Simulation summary

crystal & symmetry & case & theory & remark & result & observed \\
\hline
Ni (335) & Fm-3m, No. 225 & stepped surface with (111) terraces, unreconstructed & PBEsol & not checked against measurements & work function φ 4.97 eV & Ni (A1 (fcc), Fm-3m): work function = 5.01 eV (photoelectric emission) \\
low-cristobalite SiO$_2$(101) (single-silanol coverage: 4.9 nm⁻²) & - & gain peak (mostly the O-H stretch of OH bonded to Si) in the infrared difference spectrum (after less before, reacting groups only, field normal to the surface, 20 cm-1 line width) of the step O-HfBr3* + H2O → O-HfBr2(OH)* + HBr (earlier: HfBr4 binds at O-H and loses Br as HBr), slab model with a cell area of 1.6 nm² & r²SCAN+rVV10 & such values missed their lab check in r2SCAN+rVV10; the product may have lower forms & vibrational frequency in the harmonic approximation 3794 1/cm & - \\
bare Pd(111) substrate & - & ordered monolayer of the phosphonic acid C6H7O3P (R-PO(OH)2 → RPO3H* + ½ H2, R = phenyl), coverage 3.81 molecules nm⁻², 2 per surface cell & rev-vdW-DF2 & not checked against measurements; r2SCAN+rVV10's magnetism here may be an artefact & average reaction energy per adsorbate (uncoated surface and gas as reference, negative = favourable) -1.35 eV; ΔE$_{rxn}$ per unit area (vs uncoated surface + gas, negative if exothermic) -5.2 eV/nm²; bare-substrate work function 5.58 eV & - \\
AlN(0001) surface with F at three-quarter coverage with respect to the top Al layer & - & recoil ejection of N from the surface, outward normal impulse on the nitrogen atom, bound to the surface via 4 aluminum neighbors and recessed 2.23 Å from the highest atom, 1.00 nm² simulation cell at 0 K & HSE06 on r²SCAN geometries & not checked against measurements & frozen-geometry removal energy E$_{rem}$ of neutral N 10.94 eV & - \\
H-terminated (111) face of diamond, one H on every top C atom & - & ordered monolayer of the alkene C8H8 (C-H* + R-CH=CH2 → C-CH2CH2R*, R = phenyl), coverage 4.56 molecules nm⁻², 2 per surface cell & rev-vdW-DF2 & this kind of calculation missed its lab check & molecular layer thickness, taken as the vertical distance from the uncoated surface's top atom to the layer's top atom, H not counted 6.7 Å & - \\
adsorbate-free Co(0001) & - & C atom (bonded to H, 2 C and Ru; one of 5 alike) of intact adsorbed RuCp2, surface coverage 1.19 nm⁻² & r²SCAN+rVV10 & partly dissociated, with a bond stretched by over 18%; at best metastable, as a reacted form is lower & d(C–H) 1.08 Å; r(C-C) 1.43 Å; d(C–Ru) 2.23 Å; vertical position with respect to the top non-H surface atom prior to adsorption 3.3 Å & - \\
bare rutile SnO$_2$(110) & - & ordered monolayer of the phosphonic acid C12H24F3O3P (R-PO(OH)2 → RPO3H* + H*, R = 12,12,12-trifluorododecyl, H* on a surface anion), coverage 3.11 molecules nm⁻², 2 per surface cell & optB88-vdW on rev-vdW-DF2 geometries & this kind of calculation missed its lab check; sensitive to the slab's thickness; such changes were mostly too negative; a proton has passed between the heads, so the equation gives their average form & work function shift relative to the uncoated surface, from the vacuum potential step in the absence of band bending -0.76 eV & - \\
alpha-Al$_2$O$_3$ & R-3c, No. 167 & complex formed by a lanthanum-on-aluminum substitution and a lanthanum-on-aluminum substitution, charge -1, spin 1/2, about C1 symmetry, nucleus: Al with 6 O at 1.79 to 2.08 Å, 2.98 Å from the atom with the most spin & HSE06 & the isotropic part lacks core polarization & principal ²⁷Al hyperfine coupling of smallest magnitude 19.7 MHz; ²⁷Al principal hyperfine constant A$_{ii}$ (middle in magnitude) 20.2 MHz; principal ²⁷Al hyperfine coupling of largest magnitude 30.3 MHz & - \\
Co/Mg(0001) (single adatom) & - & - & RPBE & the same calculation in r2SCAN+rVV10 missed its lab check on metal adatoms & atomic adsorption energy with respect to the isolated atom (negative means binding) -2.143 eV & - \\
tetragonal (P42/nmc) Hf$_{0.5}$Zr$_{0.5}$O$_2$ co-doped with 6.25 at.% Zn and 6.25 at.% W (cation basis) & - & fully relaxed Hf$_{14}$Zr$_{14}$Zn$_2$W$_2$O$_{64}$ supercell, one special quasi-random structure & LDA & the same calculation in r2SCAN+rVV10 missed its lab check; the tetragonal cell is distorted, and is tetragonal only on average; the cell is held, and may deform if free; linear only in small fields; functionals disagree widely & orientationally averaged static dielectric constant, clamped cell 67.3; lowest principal static κ at fixed strain 20.2; intermediate principal static dielectric constant at constant strain 66.4; greatest principal value of the static relative permittivity tensor at zero strain change 115.3 & - \\
adsorbed CH$_3$CH$_2$O on Mo(110) with preadsorbed PF$_3$ at 3.6 per nm² & - & periodic surface cell of 1.12 square nanometres & r²SCAN+rVV10//rev-vdW-DF2 & the same calculation in rev-vdW-DF2 missed its lab check on clean surfaces & formation energy E$_f$ with respect to gaseous CH$_4$, H$_2$O and H$_2$ -0.23 eV; coverage-induced change in adsorption energy from the clean surface (positive if weaker) -0.09 eV & - \\
oxygen interstitial defect in a-In-Ga-O, In/Ga = 1/5 & - & - & HSE06 & a learned potential made the glass; not checked against measurements; a lower hop is often missed & standard deviation over sites of the lowest single-hop barrier (charge -2, the spare oxide ion moves on) 0.29 eV & - \\
polar orthorhombic HfO$_2$ (space group Pca2_1) with 6.25% of the cations replaced by Al and 6.25% by Nb & - & epitaxially strained to the (001) plane of the polar phase at 0% biaxial strain, in its own lowest-energy orientation, single Hf$_{28}$Al$_2$Nb$_2$O$_{64}$ SQS & PBEsol & not checked against measurements & energy relative to the polar orthorhombic Pca2_1 film 0.0 meV per formula unit & - \\
zinc-blende GaP & F-43m & O on P's site next to Te on P's site, charge +1, spin 1/2, about C1 symmetry, nucleus: Ga with 3 P at 2.36 to 2.37 Å, with the most spin & PBEsol on HSE06 geometries & this charge is never the stable one; the isotropic part lacks core polarization & isotropic hyperfine parameter a(⁶⁹Ga) 1192 MHz; anisotropic part (A∥ − a$_{iso}$)/2 of the ⁶⁹Ga hyperfine interaction 64.8 MHz & - \\
B-Nb$_2$O$_5$ & - & sodium-on-niobium substitution & r²SCAN with HSE06 band edges & a further charge may be stable & most positive thermodynamically stable charge state 0.00 e; lowest stable charge state -4 e & - \\
amorphous In-Ga-Zn-O (In:Ga:Zn = 2:3:1) & - & Ga atom (with a share of the trapped electrons; neighbours O at 1.88, 1.89, 2.12 and 2.14 Å; nearest metal In at 2.71 Å; 1.95 Å from the defect) at an O vacancy (charge 0; the missing O was bonded to 2 In and 2 Ga; nearest metals In at 1.9 Å, Ga at 1.9 Å, Ga at 2.4 Å, In at 2.4 Å and In at 3.6 Å) & LAK on r²SCAN geometries & such values missed their lab check; a learned potential made the glass & ⁷¹Ga quadrupole coupling constant (C_Q) -19.8 MHz; quadrupole asymmetry parameter η 0.71 & - \\